Calculated properties

formula & symmetry & theory & remark & formation energy [eV per atom] \\
\hline
GaCuY2 & Fm-3m, no. 225 & r2SCAN+SOC & - & -0.5 \\
Al4Ga2P3Sb3 & P-4m2, no. 115 & PBEsol & - & -0.2 \\
Al6GaInP4As4 & Imm2, no. 44 & HSE06 & - & -0.6 \\
Ir3Co3Cr2 & Fmmm, no. 69 & r2SCAN & doubtful & -0.1 \\
AgRaSF & P4/nmm, no. 129 & PBEsol & - & -2.0 \\
Sn4Cd2Pb2TeS7 & Cm, no. 8 & r2SCAN & doubtful: it includes the strain energy of another functional's geometry & -0.5 \\
YNiGeSi & Cmcm & PBEsol & doubtful: it includes the strain energy of another functional's geometry & -0.9 \\
ordered Hf0.5Zr0.5N & P-6m2, no. 187 & PBEsol & - & -1.9 \\
ordered Zr0.5Ti2.5O4 & Cmmm, no. 65 & PBEsol & - & -2.9 \\
RhIrTi4 & P4/mmm, no. 123 & rev-vdW-DF2 & doubtful: it includes the strain energy of another functional's geometry & -0.7 \\
AgRuTi4 & P4/mmm, no. 123 & PET-OMAD-S (machine-learned potential) & - & -0.3 \\
Al2Ga3As2Sb3 & I-4m2, no. 119 & HSE06 & - & -0.3 \\